First-principles data

Crystal; Symmetry; Case; Method; Remark; Result
gaseous Te(NCO)2; -; name: bis(isocyanato)tellurium; G0W0@ωB97X-D3(BJ)//ωB97X-D3(BJ); not checked against measurements; "binding energy of occupied level 8 counted down from the HOMO, degenerate levels counted once 18.3 eV; binding energy of occupied level 9 counted down from the HOMO, degenerate levels counted once 22.0 eV; binding energy of occupied level 10 counted down from the HOMO, degenerate levels counted once 29.2 eV; binding energy of occupied level 11 counted down from the HOMO, degenerate levels counted once 34.4 eV"
Ta(110) (clean surface); -; ordered monolayer of the carboxylic acid C8H8O2 (R-COOH → RCOO* + ½ H2, R = benzyl), 3.72 molecules/nm², 2 per cell; r2SCAN+rVV10 on rev-vdW-DF2 geometries; not checked against measurements; Φ_bare 5.01 eV
SiC; F-43m; in shear on (001) along [100], other stresses relaxed; r²SCAN; -; "strain energy at 1.4% shear strain 1.7 meV per atom; strain energy at 3.5% shear strain 10.4 meV per atom; strain energy at 7% shear strain 41.2 meV per atom; strain energy at 10.5% shear strain 92.1 meV per atom; strain energy at 14% shear strain 162.3 meV per atom; strain energy at 17.5% shear strain 250.1 meV per atom"
gallium(III) nitride (GaN); -; substitutional calcium impurity at the gallium site neighboring a nitrogen vacancy, charge +2, atom: Ga with 3 N at 1.86 to 1.87 Å, 2.4 Å from the defect; HSE06 ΔSCF on r2SCAN geometries; such values missed their lab check, which had only other elements; binding-energy shift of the Ga 2p photoemission peak from its position in the defect-free material 1.81 eV
Sr dissolved interstitially in a-Si:H with 10% H; -; averaged over cells with only the lowest-energy site of each counted; DD-PBE0 on r2SCAN geometries; "not checked against measurements; a learned potential made the glass; a charge between them is left out, as it didn't stay on the guest"; (2+/0) level relative to the valence band maximum 0.64 eV
low-density a-InGaZnO₄ model with ρ = 5.53 g·cm⁻³; -; "Ga atom (bonded to 4 O; 3.49 Å from the defect) at interstitial H (charge -1; as H on metal; nearest metals Ga at 1.5 Å, Ga at 2.7 Å, Ga at 2.8 Å, Ga at 3.2 Å and Zn at 3.3 Å)"; r²SCAN; "such values missed their lab check; a learned potential made the glass; usually not the lowest form at this charge; includes a lasting rearrangement of the glass"; "⁷¹Ga C_Q 20.3 MHz; quadrupole asymmetry parameter η 0.66"
isolated Si adatom on Ru(10-10); -; -; PBEsol; not checked against measurements; ΔE_ads from the free atom (negative = exothermic) -6.629 eV
m-zirconium oxide; -; substitutional nitrogen impurity at the oxygen site neighboring a substitutional tantalum impurity at the zirconium site, q = -1, S = 1/2, 4-fold coordinated O site with a mean Zr–O distance of 2.21 Å, approximate C1 symmetry; DD-PBE0 on HSE06 geometries; -; "N↑ − N↓ summed over all N atoms 0.03 electrons; N↑ − N↓ summed over all O atoms 0.22 electrons; N↑ − N↓ summed over all Ta atoms 0.57 electrons; N↑ − N↓ summed over all Zr atoms 0.18 electrons"
one CO₂ molecule on an unsupported monolayer of h-BN perforated by an 16-atom pore with the four-ring pyrene geometry and 10 singly H-capped rim atoms; -; physisorbed configuration on the upper face of the relaxed defect, whose top and bottom faces differ; r2SCAN+rVV10; -; "height of its centre of mass above the sheet's mid-plane 1.05 Å; lateral COM distance from the defect centre 0.13 Å; acute angle between the molecule's axis and the sheet's normal 46 °; q_Bader(molecule) -0.01 e; distance between the closest pair of molecule C and sheet H atoms 2.97 Å; distance between the closest pair of molecule O and sheet H atoms 2.93 Å"
HZO (HfZrO₄); Pc, no. 7; substitutional zinc impurity at the hafnium site, μ_tot(q = 0) = 0 μB, μ_tot(q = -1) = 1 μB; HISS; "a lower electronic state was found; one charge is never the lowest (negative U); one vibration describes it poorly; such values missed their lab check"; "Huang–Rhys factor S for relaxation in charge state 0 from the geometry of charge state -1 47; effective phonon frequency ħΩ for charge state 0 in the 0/-1 configuration coordinate diagram 79 meV; effective phonon frequency ħΩ for charge state -1 in the 0/-1 configuration coordinate diagram 35 meV"
(110) surface of molybdenum with a 2×1 superstructure of oxygen in threefold hollows at half-monolayer coverage; -; "C atom (in C12H10Co2O6; bonded to 3 C and Co) of reacted dicobalt hexacarbonyl tert-butylacetylene (rearranged), areal coverage of 0.55 per square nanometer"; PBEsol ΔSCF on r2SCAN+rVV10 geometries; "its lab check passed, but had no case like this; other products may be lower"; binding energy of the C 1s photoemission line (zero at the Fermi level, calibrated using one measured line) 284.64 eV
SiI₂OCH(CH₃)₂/Ti₅Si₃(0001) with mixed Si/Ti termination; -; -; rev-vdW-DF2; "the program warned about an electronic state; some starts fell apart, so it may be short-lived"; "minimum adsorbate–surface O–Ti distance 2.18 Å; minimum adsorbate–surface Si–Ti distance 2.58 Å; minimum adsorbate–surface I–Ti distance 3.01 Å; C-C bond length of the adsorbed species 1.52 Å; adsorbate C–O bond length 1.47 Å; adsorbate O–Si bond length 1.69 Å"